## SrCdYTaO6 (space group F-43m, no. 216), keeping the SrMgYTaO6 lattice
SCAN results
calculated electronic band gap: 1.88 eV

## graphite (C) (space group P63/mmc, no. 194), +1.5% [1-100] uniaxial strain, lateral dimensions fixed
LDA (VWN) results
calculated electronic band gap: 0.00 eV
measured: unstrained C (graphite, P63/mmc): band gap = 0.0 eV (0 K)

## NbW2Al (space group I41/amd, no. 141)
PET-OMat-S (machine-learned potential) results
heat of formation: 0.13 eV per atom

## In3Sb2As (space group I4/mmm, no. 139)
r2SCAN results
DOS near E_F (about ±0.2 eV): 0.545 states/eV per atom